{"compound": "tungsten sulfide selenide", "space_group": "P-3m1, #164", "system": "ε_[1-100] = -1.2%, uniaxial", "method": "PBE+D3(BJ)", "mean electron effective mass [m_e]": 0.47}
{"compound": "carbon dioxide", "space_group": "P3221, #154", "system": "under an applied pressure of 10 GPa", "method": "DFT-PBE", "mean electron effective mass [m_e]": 1.11}
{"compound": "KSrCO3F", "space_group": "P-6m2", "method": "DFT-PBEsol", "mean electron effective mass [m_e]": 0.59}
{"compound": "Pb2SnHfO6", "space_group": "P4/mmm, #123", "method": "DFT-PBE", "mean electron effective mass [m_e]": 0.34}